DFT results

## amorphous InGaZnO4, Ga atom (with a share of the trapped electrons; neighbours O at 1.91 and 1.98 Å; nearest metal Zn at 2.57 Å; 2.39 Å from the defect) at an O vacancy holding one H (charge -1; as H on metal; the missing O was bonded to 3 In and 1 Ga; nearest metals In at 2.1 Å, In at 2.3 Å, Ga at 2.4 Å, In at 2.6 Å and Ga at 3.7 Å)
DFT-r2SCAN results
remark: such values missed their lab check; a learned potential made the glass; metals trap two of the electrons, and in HSE06 such forms are almost never as stable as charge +1; the sign means little, as η is near 1
C_Q(⁷¹Ga): -40.4 MHz
asymmetry parameter η of the electric field gradient tensor: 0.94